Computed values

| Formula | Case | Theory | Remark | Result |
|---|---|---|---|---|
| β-Si$_3$N$_4$(0001) with 6.0 OH/nm² and 6.0 NH/nm² | reaction [C4H12NSi]* + Ru(tmm)(CO)3 → [C4H12NSi]Ru(tmm)(CO)2* + CO (Ru(tmm)(CO)3 = tricarbonyl(trimethylenemethane)ruthenium) at a full inhibitor layer of bis(dimethylamino)dimethylsilane (bound by SiMe2(NMe2)2 + H* → SiC4H12N* + C2H7N; 2.0 per nm²), lateral cell area: 1.50 nm² | optB88-vdW//r2SCAN+rVV10 | not checked against measurements; an unconfirmed saddle; the slab has a lower form | E$_{TS}$ − E(separated reactants) 1.26 eV; reaction barrier from the adsorbed state 1.83 eV |
| single Na atom adsorbed on Cu(100) | - | transition-state theory on RPBE with r2SCAN+rVV10's prefactor | the same calculation in r2SCAN+rVV10 missed its lab check on barriers | single-path hopping rate in the most favorable direction at 25 °C 7.1e+10 s⁻¹ |
| bare GaAs(110) | surface Ga atom (bonded to 3 As, and to Cl and Hf of the adsorbate; 0.6 Å below the adsorbate-free surface's top heavy atom) beside intact adsorbed HfCl4, coverage 0.74 per nm² | r2SCAN ΔSCF on r2SCAN+rVV10 geometries | its lab check passed, but had no case like this; its calibration, in a metal, may not carry over | BE(Ga 2p3/2) relative to E$_{vac}$ of the surface prior to adsorption (single-line experimental calibration) 1122.10 eV |
| otherwise H-terminated 4H-SiC(000$\bar{1}$) with bilayer steps | reaction SiCl3CH3(g) → SiCl2CH3* + Cl* (dissociative adsorption; SiCl2CH3 goes to the C atom and Cl to the Si atom) at an atom of a step's edge and a top atom bonded to it (bare Si and bare C), 2.62 nm² slab cell | r2SCAN+rVV10 | not checked against measurements | reactant adsorption energy (negative if bound) -0.54 eV; reaction energy ΔE, separated reactants → product -3.23 eV |
| clean (100) surface of TiN | bis(tert-butylimido)bis(dimethylamido)molybdenum adsorbed on a full inhibitor layer of acetylacetone (enol) (bound by Hacac → C5H7O2* + ½ H2; 3.4 per nm²), less one molecule per cell,, at a gas pressure of 10 Pa, in a 1.78 nm² simulation cell | transition-state theory on rev-vdW-DF2//r2SCAN+rVV10 | not checked against measurements; with estimated vibrations | log10(equilibrium coverage) of the molecularly adsorbed species at 250 °C, as a fraction of sites and with reactions neglected -11.3 |
| CuAu-ordered AlAs$_2$Ga | boron-on-gallium substitution, alloy with ordered site occupancies, growth conditions best suited to forming the defect, μ_B − μ_B(elemental) = -0.24 eV, μ_Ga − μ_Ga(elemental) = -0.9 eV | r2SCAN with HSE06 band edges | not checked against measurements | formation energy at the VBM for charge state 0 1.14 eV; formation energy ΔE$_f$ with the Fermi level at the center of the bandgap 1.14 eV |
| Ti(N(CH$_3$)$_2$) adsorbate on Al$_3$Ti(110) with Al termination | - | rev-vdW-DF2 | this method missed its lab check; the program warned about an electronic state | formation energy referenced to solid Ti and gas-phase CH$_4$, NH$_3$ and H$_2$ 1.13 eV |
| interstitial N at the Σ11 (113)[1-10] symmetric tilt grain boundary in L12 Al3Sc | 1 solute atom per 1.11 nm² | DFT-r2SCAN | not checked against measurements | E$_{seg}$ at the most stable site, relative to a bulk Al$_3$Sc interstitial site (negative = bound) -0.69 eV |
| gas-phase reaction TiCp(NH2)3 → TiCp(NH2)2 + NH2 | - | ωB97M(2)//PBE0-D3(BJ) | not checked against measurements | bond dissociation energy at 298 K (as an enthalpy) 321.8 kJ/mol |
| hexagonal GaN | niobium-on-gallium substitution, charge state +2, free-carrier scattering neglected, directionally averaged | PBEsol (partly with r2SCAN force constants) + T-matrix and Boltzmann transport | the same calculation in r2SCAN missed its lab check on dopants that give free carriers; the defect's scattering is probably a little low; from a small supercell, whose images affect the defect strongly | lattice thermal conductivity at 300 K for a defect concentration of 1 × 10¹⁷ cm⁻³ 224 W m⁻¹ K⁻¹; lattice thermal conductivity at 300 K for a defect concentration of 1 × 10¹⁸ cm⁻³ 223 W m⁻¹ K⁻¹; phonon contribution to the thermal conductivity at 300 K with 1 × 10¹⁹ defects per cm³ 208 W m⁻¹ K⁻¹; phonon thermal conductivity at 300 K and a defect density of 1 × 10²⁰ cm⁻³ 143 W m⁻¹ K⁻¹; lattice thermal conductivity at 300 K for a defect concentration of 1 × 10²¹ cm⁻³ 60.7 W m⁻¹ K⁻¹ |
| perovskite cell of 8 CaTiO$_3$ units with 7 of its titanium atoms replaced by tin | P$\bar{1}$, one SQS, σ$_{ij}$ = 0 | HSE06 on r2SCAN+rVV10 geometries | not checked against measurements | calculated band gap 4.62 eV |
| amorphous In-Zn mixed oxide with a molar In-to-Zn ratio of 1:2 | O atom (bonded to 1 In and 3 Zn; 3.45 Å from the defect) at interstitial H (charge -1; as H on metal; nearest metals Zn at 1.7 Å, Zn at 1.7 Å, Zn at 1.8 Å, Zn at 2.8 Å and In at 3.2 Å) | HSE06 on r2SCAN geometries | such values missed their lab check; a learned potential made the glass; it may ionize in a larger cell; usually not the lowest form at this charge | NQCC C_Q for ¹⁷O -2.18 MHz |
| pair of neutral Tc and Cs atoms in vacuum | lowest state found, a positive value means Cs is the positive end of the dipole | scalar-relativistic r2SCAN | - | μ at 0.8 Å separation 3.22 D; μ at 0.9 Å separation 4.11 D; μ at 1 Å separation 3.33 D; μ at 1.1 Å separation 1.84 D; μ at 1.2 Å separation 1.39 D; μ at 1.3 Å separation 0.22 D |
| amorphous InGaZnO4 of low density (4.75 g/cm³) | Ga atom (bonded to 4 O; 3.52 Å from the defect) at interstitial H (charge -1; as H on metal; nearest metals In at 1.7 Å, Ga at 2.8 Å, Ga at 3.5 Å and Zn at 3.7 Å) | LAK on r2SCAN geometries | such values missed their lab check; a learned potential made the glass; usually not the lowest form at this charge | quadrupole interaction constant C_Q of the ⁷¹Ga nucleus -21.0 MHz |
| free-standing (100) slab of monoclinic (P21/c) ZrO$_2$ with 6 cation layers | bare slab subjected to a biaxial strain of -1.5% | one-shot HSE06 on r2SCAN+rVV10 orbitals and geometries | not checked against measurements; the k-mesh can miss a band edge | IP (average of both sides) 8.27 eV; average electron affinity (EA) of the top and bottom surfaces 3.00 eV; calculated band gap (counting any surface states) 5.26 eV |
| amorphous oxide with a metal composition of In:Ga:Zn = 4:1:1 | interstitial H (charge 0; as H on metal; nearest metals Zn at 1.8 Å, Zn at 2.3 Å, Zn at 2.3 Å, Ga at 2.3 Å and Ga at 2.5 Å) | LAK on r2SCAN geometries | not checked against measurements; a learned potential made the glass; the structure isn't a minimum in HSE06; this form is never the stable one in HSE06 | rms EPR linewidth ΔB$_{rms}$ (whole pattern, In, Ga and H hyperfine structure) 16.7 mT; second-moment width √M$_2$ of the full In, Ga and H ESR hyperfine envelope omitting the nucleus with the largest share of M$_2$ 3.5 mT; spin participation ratio (as a fraction of a cell of about 170 atoms) 0.033 |